First-principles data

Compound & System & Method & Remark & Result \\
\hline
La$_{2}$Si$_{2}$O$_{7}$ in the amorphous state & reaction Si-O + HBr → Si-Br + H-O of one molecule with one Si-O bond, one representative site, d(Si–O) = 1.66 Å, ∠Si–O–Si = 118°, attacked Si bound to 4 O, leaving O to 2 Si & PBE0-D3(BJ) on r2SCAN+rVV10 geometries & a learned potential made the glass & computed zone-center band gap of the bare supercell before adding the molecule 6.96 eV; computed zone-center band gap of the supercell with the intact molecule next to the reaction site 6.81 eV; computed supercell band gap at Γ in the product state 6.77 eV \\
LaAlO$_{3}$ in the amorphous state & reaction Al-O + H2 → Al-H + H-O of one molecule with one Al-O bond, at a 1.81 Å scissile bond chosen as representative, where the attacked aluminum has 5 O ligands and the leaving oxygen binds 2 Al and 1 La at 114° and 125° to the bond & r2SCAN+rVV10 & a learned potential made the glass; the attacked bond doesn't fully break & computed band gap E$_{g}$ at Γ for the transition structure 3.84 eV; computed supercell band gap at Γ in the product state 3.89 eV \\
amorphous SiBCN with 8 at.% H (Si$_{28}$B$_{24}$N$_{54}$C$_{8}$H$_{10}$ model) & reaction Si-N + HBr → Si-Br + H-N of one molecule with one Si-N bond, for a single Si–N bond of 1.69 Å chosen as representative, the attacked Si having 3 N and 1 C nearest neighbours and the leaving N having 1 H and 2 Si, at 110° and 123° to the bond & r2SCAN+rVV10 & the glass is a bond-switching model; this glass's gap and easiest reactions may be those of defects; the molecule splits at another bond first & computed supercell band gap at Γ in the product state 2.67 eV \\
Hf$_{2}$Si$_{2}$O$_{5}$N$_{2}$ in the amorphous state & reaction Si-N + H2 → Si-H + H-N of one molecule with one Si-N bond, at one 1.68 Å bond picked as typical, with the attacked Si bonded to 2 O and 2 N, and the leaving N to 2 Si and 1 Hf at angles of 126° and 134° to the bond & PBE0-D3(BJ) on r2SCAN+rVV10 geometries & a learned potential made the glass & computed zone-center band gap of the bare supercell before adding the molecule 5.32 eV; computed zone-center band gap of the supercell with the intact molecule next to the reaction site 5.34 eV \\
GeSe in the amorphous state & reaction Ge-Se + H2 → Ge-H + H-Se of one molecule with one Ge-Se bond, at one Ge–Se bond taken as typical, 2.38 Å long and at 105° to the leaving atom's other bond, attacked Ge coordinated to 2 Se and 2 Ge, leaving Se to 2 Ge & r2SCAN+rVV10 & a learned potential made the glass & computed zone-center band gap of the bare supercell before adding the molecule 0.94 eV; computed zone-center band gap of the supercell with the intact molecule next to the reaction site 0.95 eV; computed band gap E$_{g}$ at Γ for the transition structure 0.74 eV; computed supercell band gap at Γ in the product state 0.95 eV \\
Al$_{2}$SiO$_{5}$ in the amorphous state & reaction Al-O + H2 → Al-H + H-O of one molecule with one Al-O bond, one bond selected for low E$_{TS}$, r = 1.92 Å, CN(attacked Al) = 5 O, CN(leaving O) = 3 Al, θ(Al–O–Al) = 124° and 127° relative to the bond & PBE0-D3(BJ) on r2SCAN+rVV10 geometries & a learned potential made the glass & computed zone-center band gap of the bare supercell before adding the molecule 6.62 eV; computed zone-center band gap of the supercell with the intact molecule next to the reaction site 6.75 eV; computed band gap E$_{g}$ at Γ for the transition structure 6.78 eV; computed supercell band gap at Γ in the product state 6.71 eV \\
ZnSnO$_{3}$ in the amorphous state & reaction Zn-O + HF → Zn-F + H-O of one molecule with one Zn-O bond, for one 1.99 Å bond chosen as representative, with 4 O around the Zn under attack and 4 Zn around the leaving O, at 90°, 109° and 113° to the bond & r2SCAN+rVV10 & a learned potential made the glass; the molecule falls apart with no barrier & computed supercell band gap at Γ in the product state 1.19 eV \\